DFT-PBEsol run on CaCuAs(110) slab (I4₁md), film thickness 7.2 Å finished: electron affinity = 3.7 eV
DFT-r2SCAN run on V₄InC₂Sb (P6̄m2), zirconium atom occupying a vanadium lattice site (site 2 of 2), on 1 of 16 sublattice sites finished: density of states within about 0.4 eV of the Fermi level = 0.703 states/eV per atom
AM05 run on Sc₄RhNi₂Zn (R3̄m), silver atom occupying a rhodium lattice site, on 1 of 4 sublattice sites (remark: doubtful: it includes the strain energy of another functional's geometry) finished: substitution energy = 1.6 eV
PET-OMAD-S (machine-learned potential) run on YIr₄Ga₆ (I4̄2m) finished: elastic constant C44 = 66.34 GPa, Poisson's ratio (Hill average) = 0.317, longitudinal speed of sound in a polycrystal = 4.639 km/s, transverse speed of sound in a polycrystal = 2.403 km/s, elastic Debye temperature = 307.3 K
DFT-HSE06 run on Co₂ZnAl₃(101) slab (P4/mmm), film thickness 10.9 Å (remark: doubtful) finished: work function = 4.1 eV
DFT-HSE06 run on MoCoGa (I4mm), (100) surface, 11.0 Å film finished: magnetic moment = 0.7 μB per atom
DFT-PBEsol run on PbCdOCl₂(010) slab (P2₁/c), film thickness 6.0 Å finished: ionization energy = 6.9 eV
DFT-PBEsol run on Mg₃SSe₂ (Immm) finished: calculated band gap = 2.0 eV